Simulation summary

1. Mg2CoAlO5 in Ima2: PBE+U volume 9.8 Å³/atom
2. Cd2ZnSeTe2 in P3m1: Stillinger-Weber (force field) volume 29.9 Å³/atom
3. GaN5Sc2Y2 in C2/m, no. 12: DFT-r2SCAN volume 12.5 Å³/atom
4. Ag9La2Mn3 in C222, no. 21: DFT-PBE volume 20.1 Å³/atom
5. S2Se2SnV in P3m1, no. 156, +1.6% biaxial strain in the (0001) plane: rev-vdW-DF2 volume 22.0 Å³/atom
6. ordered Sc0.5Ga0.5N in P3m1, no. 156: LAK volume 13.4 Å³/atom
7. C6Si5Sn in C2, no. 5: PET-OMat-S (machine-learned potential) volume 11.3 Å³/atom
8. Mg2SnSiN4 in C2, +2.4% biaxial strain in the (001) plane: SevenNet-l3i5 (machine-learned potential) volume 12.9 Å³/atom
9. As2Pd2Sr in I4/mmm, no. 139: PET-OMAD-S (machine-learned potential) volume 19.5 Å³/atom
10. S2Se8Sn4Zr in P-3m1, no. 164, at 6 GPa: PET-MAD-S 1.6+D3(BJ) (machine-learned potential) volume 22.4 Å³/atom
11. ordered Cd0.5Hg0.5Te in P-4m2, no. 115, +2% uniaxial strain along [100]: PW91 volume 36.4 Å³/atom
12. AlAs3Ga2 in Cm, no. 8: GFN1-xTB (tight binding) volume 23.2 Å³/atom